First-principles data

- gaseous GeH2(OMe)2, name: dimethoxygermane: binary-encounter-Bethe (BEB) theory on Hartree-Fock orbitals with an ωB97M-V threshold (remark: not checked against measurements) total electron-impact ionization cross section at 100 eV 12.2 Å², total electron-impact ionization cross section at 200 eV 9.93 Å², total electron-impact ionization cross section at 500 eV 5.93 Å², total electron-impact ionization cross section at 1000 eV 3.62 Å²
- gaseous HfCl3(OEt), name: trichloro(ethoxo)hafnium: binary-encounter-Bethe (BEB) theory on Hartree-Fock orbitals with an ωB97M-V threshold (remark: not checked against measurements; Hartree-Fock's electronic state may differ from DFT's) total electron-impact ionization cross section at 100 eV 18.8 Å², total electron-impact ionization cross section at 200 eV 15.0 Å², total electron-impact ionization cross section at 500 eV 8.78 Å², total electron-impact ionization cross section at 1000 eV 5.32 Å²
- gaseous VO2Cl, name: chlorodioxovanadium: binary-encounter-Bethe (BEB) theory on Hartree-Fock orbitals with an ωB97M-V threshold (remark: not checked against measurements; its ionization threshold is unsure; Hartree-Fock's electronic state may differ from DFT's) total electron-impact ionization cross section at 100 eV 8.27 Å², total electron-impact ionization cross section at 200 eV 7.02 Å², total electron-impact ionization cross section at 500 eV 4.37 Å², total electron-impact ionization cross section at 1000 eV 2.72 Å²
- gaseous BMe2(OSiH3), name: dimethyl(siloxy)borane: binary-encounter-Bethe (BEB) theory on Hartree-Fock orbitals with an ωB97M-V threshold (remark: not checked against measurements) total electron-impact ionization cross section at 100 eV 12.4 Å², total electron-impact ionization cross section at 200 eV 9.81 Å², total electron-impact ionization cross section at 500 eV 5.75 Å², total electron-impact ionization cross section at 1000 eV 3.48 Å²